{"formula": "RuNiAl2", "sg": "P4/mmm", "case": "(110) surface, 8.4 Å film", "xc": "LDA", "work function [eV]": 5.1}
{"formula": "Sn2CGe", "sg": "R3m", "xc": "LDA", "single-crystal elastic constant C33 [GPa]": 180.0, "single-crystal elastic constant C44 [GPa]": 41.41, "Poisson's ratio (Voigt–Reuss–Hill average)": 0.271, "estimated Vickers hardness (empirical correlation) [GPa]": 6.374}
{"formula": "PbHfO₃ (lead hafnate)", "sg": "Pnma", "case": "(001) surface plane, t_film = 5.8 Å", "xc": "GGA-PBEsol", "surface formation energy [J/m2]": 0.8}
{"formula": "SiS₂ (silicon disulfide)", "case": "film, in (110) orientation,, ≈10-Å-thick layer", "xc": "GGA-PBE", "calculated energy band gap [eV]": 2.4}